Calculations on Ti2PbN (R-3m) with DFT (LDA) (remark: doubtful: it includes the strain energy of another functional's geometry) yield an enthalpy of formation of -1.2 eV per atom.
Calculations on Ti2ZrRuN4 (P-6m2) (at 3 GPa) with OFR2 yield a V/N of 10 Å3/atom.